| Formula | Symmetry | System | Functional | Remark | Result |
|---|---|---|---|---|---|
| orthorhombic Cs₄H₃Br | Pmmm | - | r2SCAN+D4 | - | average ε∞ 2.697; polarization-averaged long-wavelength refractive index 1.642 |
| rhombohedral KClF₂ | R3̄m | - | GGA-PBEsol | - | average ε∞ 2.080; polarization-averaged long-wavelength refractive index 1.442; birefringence (ne − no) 0.262 |
| orthorhombic LiSb₃O₄Cl₂ | Amm2 | - | r2SCAN+D4 | - | average ε∞ 5.144; polarization-averaged long-wavelength refractive index 2.268 |
| SrNiSeO6 | P312 | at 2 GPa | SG4 | doubtful | average ε∞ 5.873; polarization-averaged long-wavelength refractive index 2.423 |
| rhombohedral LiIrSe₂ | R3̄m | +1.5% biaxial strain in the (11-20) plane | r²SCAN | doubtful | average ε∞ 11.12; polarization-averaged long-wavelength refractive index 3.334 |
| Cu2SiS3 | Cmc21 | +0.75% biaxial strain in the (010) plane | r2SCAN+D3(BJ) | - | average ε∞ 7.841; polarization-averaged long-wavelength refractive index 2.800 |
| LiGaSe2 | I-42d | - | SOGGA | - | average ε∞ 5.976; polarization-averaged long-wavelength refractive index 2.445; birefringence (ne − no) 0.101 |
| tetragonal ordered MgS₀.₂₅Se₀.₇₅ | I4̄2m | - | r2SCAN+D3(BJ)-ATM | - | average ε∞ 4.131; polarization-averaged long-wavelength refractive index 2.032; birefringence (ne − no) 0.001 |